Si diffusion along the Σ3 (110) twist grain boundary in bcc Mo was studied in RPBE (remark: the same calculation in r2SCAN missed its lab check), where its activation energy including any defect formation (along [1-12]) equals 3.42 eV, its activation energy including any defect formation (along [1-1-1]) equals 3.42 eV, its activation energy in the easiest direction minus the bulk's equals -0.36 eV and its activation energy in the easiest direction minus the bulk's, plus the segregation energy equals -0.49 eV.
intragranular diffusion of C in bulk Ru was studied in r2SCAN+rVV10 (remark: the same calculation in r2SCAN missed its lab check), where its activation energy including any defect formation equals 1.49 eV.
Zr in fcc Cu: grain-boundary diffusion, Σ9 (221)[1-10] symmetric tilt was studied in PBEsol (remark: the same calculation in r2SCAN missed its lab check; may depend on the cell's width), where its activation energy including any defect formation (along [11-4]) equals 1.88 eV, its activation energy in the easiest direction minus the bulk's equals -0.68 eV and its activation energy in the easiest direction minus the bulk's, plus the segregation energy equals -1.63 eV.
O in fcc Au: grain-boundary diffusion, Σ9 (221)[1-10] symmetric tilt was studied in r2SCAN (remark: this method missed its lab check), where its activation energy including any defect formation (along [1-10]) equals 0.17 eV, its activation energy including any defect formation (along [11-4]) equals 0.65 eV, its activation energy in the easiest direction minus the bulk's equals -0.40 eV and its activation energy in the easiest direction minus the bulk's, plus the segregation energy equals -0.78 eV.
Within PBEsol, boundary diffusion of Si along the Σ13 (431)[-111] symmetric tilt GB in body-centered cubic W (remark: the same calculation in r2SCAN missed its lab check) is found to have an activation energy including any defect formation (along [-111]) of 1.63 eV, an activation energy including any defect formation (along [2-57]) of 3.79 eV, an activation energy in the easiest direction minus the bulk's of -3.35 eV and an activation energy in the easiest direction minus the bulk's, plus the segregation energy of -4.42 eV.